Calculated properties

Crystal & Space group & Method & Remark & Result \\
\hline
monoclinic N8 Si5 Zr1 & Pm, #6 & GFN1-xTB (tight binding) & - & polycrystalline transverse sound velocity 3.930 km/s; θ$_D$^el 574.1 K \\
hexagonal Mo1 S1 Se1 & P-6m2, #187 & PBE+D3(BJ) & - & mean atomic volume 18.4 A^3/atom \\
hexagonal Mo1 Re1 Se4 & P-6m2, #187 & DFT (LDA) & doubtful & mean atomic volume 19.0 A^3/atom \\
InAsS2 & P-6m2 & PET-MAD-S 1.6 (machine-learned potential) & - & mean atomic volume 22.4 A^3/atom \\